DFT results

Calculations on Sr incorporated on the Hf sublattice paired with Ti incorporated on the Hf sublattice (Sr_Hf–Ti_Hf) in m-hafnium(IV) oxide with HSE06 (remark: the host may rearrange around Sr_Hf–Ti_Hf(0)) yield a μ_spin(q = 0) of 0 μB.
With HSE06, we obtain for Ga on a lattice site (Ga_Si) in diamond cubic elemental silicon a μ_spin(q = -1) of 0 μB.
With HSE06, we obtain for B incorporated on the C sublattice paired with interstitial C (B_C–C_i) in 4H-carborundum a μ_spin(q = -1) of 0 μB.
Calculations on a vacancy of O next to a vacancy of O in InGaZnO4 (P2/m) (an ordered alloy) with HSE06 yield a μ_spin(q = +2) of 0 μB and a μ_spin(q = 0) of 0 μB.
Calculations on Cl incorporated on the S sublattice paired with the H interstitial (Cl_S–H_i) in molybdenite (moly disulfide) (#194) with HSE06 yield a μ_spin(q = +2) of 0 μB, a μ_spin(q = 0) of 0 μB and a μ_spin(q = -1) of 1 μB.
With HSE06, we obtain for C incorporated on the B sublattice paired with the H interstitial (C_B–H_i) in h-boron nitride a μ_spin(q = +2) of 0 μB and a μ_spin(q = 0) of 0 μB.
Calculations on Ge incorporated on the Ga sublattice paired with S incorporated on the O sublattice (Ge_Ga–S_O) in β-gallium sesquioxide (#12) with HSE06 (remark: Ge_Ga–S_O(+5) may not be converged; the host may rearrange around Ge_Ga–S_O(+5)) yield a μ_spin(q = +5) of 0 μB.
With HSE06, we obtain for Ga on Ge's site next to Sn on Ge's site in diamond-cubic Ge (Fd-3m) a μ_spin(q = -1) of 0 μB.
With HSE06, we obtain for F incorporated on the O sublattice paired with an Al vacancy defect (F_O–Vac_Al) in α-aluminum(III) oxide (remark: the host may rearrange around F_O–v_Al(+2); another spin is within 0.1 eV) a μ_spin(q = +2) of 2 μB.
With HSE06, we obtain for Cd on Ga's site next to Te on P's site in zinc-blende GaP (F-43m) a μ_spin(q = 0) of 0 μB.
Calculations on B incorporated on the Al sublattice paired with Li incorporated on the Al sublattice (B_Al–Li_Al) in w-aluminium nitride with HSE06 (remark: the host may rearrange around B_Al–Li_Al(+1); another spin is within 0.1 eV) yield a μ_spin(q = +1) of 1 μB.
With HSE06, we obtain for C incorporated on the La sublattice (C_La) in hexagonal lanthanum sesquioxide (#164) (remark: C_La can rearrange into a lower defect) a μ_spin(q = +1) of 0 μB.
With HSE06, we obtain for Mg incorporated on the Al sublattice paired with Sr incorporated on the La sublattice (Mg_Al–Sr_La) in rhombohedral lanthanum aluminium oxide (#167) (remark: the host may rearrange around Mg_Al–Sr_La(+2)) a μ_spin(q = +2) of 2 μB.
Calculations on Hf incorporated on the Si sublattice paired with the F interstitial (Hf_Si–F_i) in alpha-quartz silicon(IV) oxide (#154) with HSE06 (remark: Hf_Si–F_i(+1) can rearrange into a lower defect; Hf_Si–F_i can rearrange into a lower defect; the host may rearrange around Hf_Si–F_i(+1)) yield a μ_spin(q = +1) of 0 μB.
With HSE06, we obtain for Mg incorporated on the Ga sublattice paired with a Ga vacancy defect (Mg_Ga–Vac_Ga) in α-gallium mononitride (remark: the host may rearrange around Mg_Ga–v_Ga(+1); Mg_Ga–v_Ga can rearrange into a lower defect) a μ_spin(q = +1) of 1 μB.
With HSE06, we obtain for Si incorporated on the Zr sublattice paired with Y incorporated on the Zr sublattice (Si_Zr–Y_Zr) in monoclinic zirconium(IV) oxide a μ_spin(q = 0) of 1 μB and a μ_spin(q = -1) of 0 μB.